Computed values

crystal & space group & case & method & result & experimental value \\
\hline
InSb & F$\bar{4}$3m, cubic & keeping the GaSb lattice & MACE-MPA-0 (machine-learned potential) & speed of sound (longitudinal, polycrystalline) 3.975 km s⁻¹; polycrystalline shear wave velocity 1.227 km s⁻¹; Debye temperature derived from elastic moduli 134.2 K & unstrained InSb (F-43m): longitudinal speed of sound 3.66 km/s (298 K), transverse speed of sound 1.91 km/s (293 K), Debye temperature 202 K \\
C & - & two-dimensional (2D) nanosheet, under an in-plane biaxial strain of -1% & r2SCAN & E$_{vac}$ − E$_F$ 4.2 eV & - \\